Calculated properties

F6MgRuTl (Cm) | HSE06 | computed smallest valence-to-conduction band separation at the same k-point: 2.68 eV
PaPdS3Tl (Cmcm) | HSE06 | computed smallest valence-to-conduction band separation at the same k-point: 1.53 eV | computed fundamental gap including spin–orbit effects: 1.09 eV | computed direct band gap with SOC: 1.34 eV
Bi2O6Te (Cmce) | GW (G0W0 from r²SCAN) | computed smallest valence-to-conduction band separation at the same k-point: 3.21 eV | quasiparticle weight at the valence band maximum: 0.77 | quasiparticle weight at the conduction band minimum: 0.80 | computed fundamental gap including spin–orbit effects: 3.20 eV | computed direct band gap with SOC: 3.20 eV
K2PdRh2O6 (C2/m) | HSE06 | computed smallest valence-to-conduction band separation at the same k-point: 2.46 eV | computed fundamental gap including spin–orbit effects: 2.29 eV
triclinic tungstia (P-1) | HSE06 | computed smallest valence-to-conduction band separation at the same k-point: 2.99 eV | computed fundamental gap including spin–orbit effects: 2.96 eV | computed direct band gap with SOC: 2.96 eV; vs experiment: band gap 2.6 eV (δ (triclinic), before transition to ε phase near -40 C)
Eu2Co2O2SeS (P3m1) | HSE06 | computed smallest valence-to-conduction band separation at the same k-point: 0.73 eV
C10H8Cu3I3N2S (P-1) | HSE06 | computed smallest valence-to-conduction band separation at the same k-point: 2.17 eV | computed fundamental gap including spin–orbit effects: 2.03 eV | computed direct band gap with SOC: 2.09 eV
Mn3O24P6Sn (P1) | HSE06 | computed smallest valence-to-conduction band separation at the same k-point: 0.79 eV | computed fundamental gap including spin–orbit effects: 0.77 eV
lutetium oxide bromide (P4/nmm) | r²SCAN+rVV10 | computed smallest valence-to-conduction band separation at the same k-point: 4.72 eV
CsP3Si2 (C2/c) | r²SCAN | computed smallest valence-to-conduction band separation at the same k-point: 1.09 eV
CeCl6Pt (C2/m) | HSE06 | computed smallest valence-to-conduction band separation at the same k-point: 1.99 eV | computed fundamental gap including spin–orbit effects: 1.69 eV | computed direct band gap with SOC: 1.69 eV
LaNaNb2O7 (I-4m2) | HSE06 | computed smallest valence-to-conduction band separation at the same k-point: 3.33 eV | computed fundamental gap including spin–orbit effects: 3.07 eV